Computed values

With r2SCAN, we obtain for H at an interstitial site in rhombohedral lanthanum gallate (R-3c) a relaxation volume Ω_rel of an interstitial hydrogen atom of 41.2 Å³ and a change in total magnetic moment of the cell on adding one H atom of 1 μ_B.